Task: estimate the rev-vdW-DF2//r²SCAN+rVV10 result for the reaction MoO2(acac)2 → C10H13MoO6* + H* (by C-H scission; MoO2(acac)2 = bis(acetylacetonato)dioxomolybdenum) at a full inhibitor layer of acetic acid (bound by AcOH → C2H3O2* + ½ H2; 7.4 per nm²), less one molecule per cell, on clean (110) facet of W (1.48 nm² cell) (remark: not checked against measurements).
Answer: transition-state energy referenced to the reactants at infinite separation 1.12 eV, Ea from the adsorbed state 1.75 eV and shift of the transition-state energy by the inhibitor, inhibited less uninhibited surface, each at its best site 6.54 eV

Q: What does HSE06-D3(BJ)//r²SCAN+rVV10 give for the reaction O-H* + Co(iPr-amd)2 → O-Co(iPr-amd)* + HiPr-amd (Co(iPr-amd)2 = bis(N,N'-diisopropylacetamidinato)cobalt) at a full inhibitor layer of (dimethylamino)trimethylsilane (bound by SiMe3(NMe2) + H* → SiC3H9* + C2H7N; 0.7 per nm²) on model SiOCH: methylated a-SiO2, 2.8 Si-CH3 nm⁻², 1.4 OH nm⁻² (1.45 nm² cell) (remark: not checked against measurements; from a constrained structure, not a true saddle; one patch of a glass that a learned potential made; the slab may have a lower form)?
A: The transition-state energy referenced to the reactants at infinite separation is -0.49 eV, the Ea from the adsorbed state is 0.46 eV and the shift of the transition-state energy by the inhibitor, inhibited less uninhibited surface, each at its best site is 0.51 eV.

Task: estimate the optB88-vdW//r²SCAN+rVV10 result for the reaction [C8H17O3P]H* + HfCp(NMe2)3 → [C8H17O3P]Hf(C5H5)(NMe2)2* + HNMe2 (HfCp(NMe2)3 = (cyclopentadienyl)tris(dimethylamido)hafnium) at a full inhibitor layer of octylphosphonic acid (bound by OctPO3H2 → PC8H18O3* + ½ H2; 5.7 per nm²), less one molecule per cell, on clean (0001) facet of Ru (1.57 nm² cell) (remark: not checked against measurements; from a constrained structure, not a true saddle; the reference layer relaxed to a lower form).
Answer: transition-state energy referenced to the reactants at infinite separation 6.20 eV and Ea from the adsorbed state 7.21 eV

Q: What does HSE06-D3(BJ)//r²SCAN+rVV10 give for the reaction O-H* + Y(MeCp)3 → O-Y(MeCp)2* + MeCpH (Y(MeCp)3 = tris(methylcyclopentadienyl)yttrium) at a full inhibitor layer of butanethiol (bound by BuSH + OH* → C4H9S* + H2O; 3.3 per nm²), less one molecule per cell, on amorphous HfO2 with 6.7 OH per nm² (1.19 nm² cell) (remark: not checked against measurements; an unconfirmed saddle; one patch of a glass that a learned potential made)?
A: The transition-state energy referenced to the reactants at infinite separation is -0.55 eV, the Ea from the adsorbed state is 0.89 eV and the shift of the transition-state energy by the inhibitor, inhibited less uninhibited surface, each at its best site is 0.49 eV.

Task: estimate the rev-vdW-DF2//r²SCAN+rVV10 result for the reaction [C4H9S]* + Ru(chd)(CO)3 → [C4H9S]Ru(chd)(CO)2* + CO (Ru(chd)(CO)3 = tricarbonyl(1,3-cyclohexadiene)ruthenium) at a full inhibitor layer of butanethiol (bound by BuSH → C4H9S* + ½ H2; 6.1 per nm²) on bare Cu(111) (1.48 nm² cell) (remark: not checked against measurements; from a constrained structure, not a true saddle).
Answer: transition-state energy referenced to the reactants at infinite separation 7.21 eV and Ea from the adsorbed state 7.55 eV

Q: What does optB88-vdW//r²SCAN+rVV10 give for the reaction [C12H28NSi]* + Mo(CO)6 → [C12H28NSi]Mo(CO)5* + CO at a full inhibitor layer of (dimethylamino)dimethyl(octyl)silane (bound by SiMe2(nOct)(NMe2) → SiC12H28N* + ½ H2; 2.6 per nm²) on clean (110) facet of Mo (1.54 nm² cell) (remark: not checked against measurements; from a constrained structure, not a true saddle; its electronic state is in doubt)?
A: The transition-state energy referenced to the reactants at infinite separation is 0.92 eV and the Ea from the adsorbed state is 1.70 eV.

Task: estimate the r²SCAN+rVV10 result for the reaction Ru(EtCp)(NC4H4) → C11H12NRu* + H* (by C-H scission, on the surface's metal atoms; Ru(EtCp)(NC4H4) = (ethylcyclopentadienyl)(pyrrolyl)ruthenium) at a full inhibitor layer of aniline (bound by aniline → C6H6N* + ½ H2; 4.5 per nm²) on bare TiN(100) slab (1.78 nm² cell) (remark: not checked against measurements; from a constrained structure, not a true saddle; the inhibitors move aside, over an unknown barrier).
Answer: transition-state energy referenced to the reactants at infinite separation 4.15 eV and shift of the transition-state energy by the inhibitor, inhibited less uninhibited surface, each at its best site 4.67 eV

Task: estimate the RPBE//r²SCAN+rVV10 result for the reaction Ru(chd)(CO)3 → C9H7O3Ru* + H* (by C-H scission; Ru(chd)(CO)3 = tricarbonyl(1,3-cyclohexadiene)ruthenium) on model ruthenium native oxide, disordered RuO2 on Ru(0001), OH density 3.8 per nm² (1.57 nm² cell) (remark: r2SCAN+rVV10 missed its lab check on barriers; its electronic state is in doubt; one patch of a glass that a learned potential made).
Answer: transition-state energy referenced to the reactants at infinite separation 1.44 eV

Task: estimate the optB88-vdW//r²SCAN+rVV10 result for the reaction O-H* + MoCl5 → O-MoCl4* + HCl on hydroxylated wurtzite ZnO(0001), with 5.6 bridging OH per nm² (1.08 nm² cell) (remark: r2SCAN+rVV10 missed its lab check on barriers; a higher saddle may lie on the way; the polar slab has an unscreened field; the saddle may be that of another motion).
Answer: transition-state energy referenced to the reactants at infinite separation -2.97 eV

Task: estimate the ωB97M-V//r²SCAN+rVV10 result for the reaction [C2H4S2]H* + Ru(EtCp)2 → [C2H4S2]Ru(EtCp)* + EtCpH (Ru(EtCp)2 = bis(ethylcyclopentadienyl)ruthenium) at a full inhibitor layer of 1,2-ethanedithiol (bound by ethanedithiol + NH2* → C2H5S2* + NH3; 3.4 per nm²) on amorphous Si3N4, surface groups: 4.3 NH2/nm² + 4.3 NH/nm² (1.16 nm² cell) (remark: not checked against measurements; its edge-sharing tetrahedra may be unusually reactive; one patch of a glass that a learned potential made; the reference layer relaxed to a lower form; the slab has a lower form).
Answer: transition-state energy referenced to the reactants at infinite separation 1.30 eV, reaction energy with the products still adsorbed, referenced to the separated reactants 0.02 eV and reaction energy between isolated reactants and isolated products 0.64 eV

Q: What does r²SCAN+rVV10 give for the reaction O-H* + MoO2Cl2 → O-MoO2Cl* + HCl at a full inhibitor layer of aniline (bound by aniline + OH* → C6H6N* + H2O; 3.6 per nm²) on wz-CoO(0001) with 5.7 bridging OH nm⁻², as a model of the native oxide on cobalt (1.40 nm² cell) (remark: not checked against measurements)?
A: The transition-state energy referenced to the reactants at infinite separation is -1.19 eV, the Ea from the adsorbed state is 0.76 eV, the shift of the transition-state energy by the inhibitor, inhibited less uninhibited surface, each at its best site is 0.45 eV, the reaction energy with the products still adsorbed, referenced to the separated reactants is -1.59 eV and the reaction energy between isolated reactants and isolated products is -1.12 eV.

Task: estimate the HSE06-D3(BJ)//r²SCAN+rVV10 result for the reaction O-H* + SiCl4 → O-SiCl3* + HCl on amorphous Al2O3 with 7.2 OH per nm² (1.11 nm² cell) (remark: r2SCAN+rVV10 missed its lab check on barriers; a lower path may exist; an adduct forms first, over the path's highest saddle; one patch of a glass that a learned potential made; other bonds change too; the slab has a lower form).
Answer: transition-state energy (relative to the separated reactants, after an earlier step) -0.85 eV